Task: estimate the r²SCAN result for Co2RuAl3 in P4/mmm.
Answer: interband ε$_{2}$ at 0.5 eV 48, interband ε$_{2}$ at 0.75 eV 33, interband ε$_{2}$ at 1 eV 26, interband ε$_{2}$ at 1.25 eV 21, interband ε$_{2}$ at 1.5 eV 17 and interband ε$_{2}$ at 2 eV 15

Q: What does r²SCAN+rVV10 give for trigonal Zr$_{3}$TeI$_{7}$ in P3m1, no. 156?
A: The mean atomic volume is 35.7 A^3/atom.

Q: What does r²SCAN give for hexagonal Y$_{4}$SiN$_{3}$ in P6$_{3}$/mmc, no. 194?
A: The bulk modulus B$_{0}$ is 135 GPa.

Q: What does r²SCAN+rVV10 give for triclinic C$_{6}$H$_{7}$N$_{5}$O$_{4}$S in P$\bar{1}$, no. 2?
A: The electron DOS mass m$_{de}$ is 11 m₀, the N$_{c}$ at 300 K is 8.5e+20 cm⁻³, the energy offset of the second conduction band from the first is 0.17 eV, the density of states effective mass of holes is 21 m₀, the effective DOS N$_{v}$ (T = 300 K) is 2.4e+21 cm⁻³ and the valence-band separation E$_{v1}$ − E$_{v2}$ is 0.01 eV.